Simulation summary

formula  space group  case  functional  remark  result
monoclinic CdHgSSe  Cm  -  DFT-PBEsol  -  ΔH_f -0.37 eV per atom
RuCo2NiRh2Al6  Pmm2  -  DFT-PBEsol  -  N(E) within ~0.4 eV of E_F 0.358 states/eV per atom; arithmetic mean of the Voigt and Reuss shear moduli 111.3 GPa; VRH Young's modulus 281.6 GPa; highest zone-center phonon frequency of the computed cell 444.7 cm⁻¹; alloy formation enthalpy from the Pmm2 parent compounds RuCo2Ni3Al6 and RuCo2Rh3Al6 7.113 meV per atom; Poisson's ratio (Voigt–Reuss–Hill average) 0.265
Zr3Co8Ni  Cm  neutral Co vacancy (site 3 of 4), 36-atom cell  hybrid DFT (HSE06)  -  N(E) within ~0.4 eV of E_F 0.404 states/eV per atom; spin polarization P close to the Fermi level 11.81 %; total magnetization of the cell 35.18 μB; maximum local spin moment 2.003 μB
monoclinic AgGaSTe(010)  Cc  thickness t = 12.7 Å  DFT-PBEsol  -  electron affinity χ 4.11 eV
rhombohedral NiAuSn6  R-3  -  SOGGA  doubtful: it includes the strain energy of another functional's geometry  ΔH_f -0.14 eV per atom
tetragonal Sc2O  I4_1/amd  -  DFT (LDA)  -  N(E) within ~0.2 eV of E_F 0.794 states/eV per atom
monoclinic Cd3Hg3S5Te  Cm  -  DFT (r2SCAN)  -  a-axis lattice constant 7.357 Å; lattice parameter b 12.76 Å; cell length c 6.945 Å
orthorhombic HfW2TiO8(001)  Immm  thickness t = 6.9 Å  DFT (r2SCAN)  -  γ_surf 1.05 J m⁻²
CaS2O6  -  isolated sheet  DFT (r2SCAN)  -  electron affinity χ 2.01 eV
SiGe  P1  Ga substituting for Si (site 6 of 7), 1 in 14  DFT (r2SCAN)  -  a-axis lattice constant 3.912 Å; lattice parameter b 6.799 Å; cell length c 11.84 Å; average distance from the impurity site to the 4 nearest atoms 2.422 Å; per-atom volume change ΔV/V_0 0.516 %
tetragonal Cu2InGaSe4  I-42m  Zn substituting for Ga, site fraction 1/4  AM05  -  ΔE_sub 0.38 eV
PbBrI  R-3m  neutral Pb interstitial, 24-atom cell, from the pure elements  r2SCAN+rVV10  -  ΔE_f 1.70 eV
cubic MgTl2MnF6  Fm-3m  O substituting for F, site fraction 1/18  hybrid DFT (HSE06)  doubtful  calculated largest E_g near the Fermi energy 2.675 eV
MoSn4S10  C2/m  -  r2SCAN+rVV10  -  N(E) within ~0.4 eV of E_F 0.197 states/eV per atom; spin polarization P close to the Fermi level 76.94 %; maximum local spin moment 1.484 μB
CoPtNiAl  R3m  (11-20) surface, 6.7 Å film  DFT (r2SCAN)  -  N(E) within ~0.2 eV of E_F 0.735 states/eV per atom; spin polarization P close to the Fermi level -38.60 %; maximum local spin moment 1.878 μB
orthorhombic perovskite scandium orthoaluminate  -  Sr substituting for Sc, site fraction 1/8  DFT (r2SCAN)  -  ΔE_sub 5.36 eV